Q: What does PET-OMat-S (machine-learned potential) give for Al₂Ta₅C₃ [R-3m, #166]?
A: The single-crystal elastic constant C44 is 149.9 GPa and the Poisson's ratio νH in the Hill approximation is 0.247.

Task: estimate the GGA-PBEsol result for the (001) face of rock-salt SnAs (film thickness 17.1 Å) (remark: doubtful).
Answer: specific surface energy 0.53 J m⁻²

Task: estimate the r²SCAN result for the (11-20) face of AlGaNP [P3m1, #156] (film thickness 8.7 Å).
Answer: ionization potential (IP) 5.17 eV

Task: estimate the WC result for the (0001) face of AlGaO₃ [R-3, #148] (film thickness 13.4 Å) (remark: doubtful: it includes the strain energy of another functional's geometry).
Answer: specific surface energy 1.34 J m⁻²